Calculations on AgIn3Pt (P2/m) with PET-OMat-S (machine-learned potential) yield a bulk elastic modulus of 68 GPa. Calculations on Ba5Pt2Sn (I4/mcm) with SevenNet-l3i5 (machine-learned potential) yield a bulk elastic modulus of 29 GPa.